## rhombohedral YLuScAlO6 (R3, rhombohedral)
LAK results
remark: doubtful: it includes the strain energy of another functional's geometry
ΔH_mix relative to YLuSc2O6 (R3) and YLuAl2O6 (R3): -7.064 meV/atom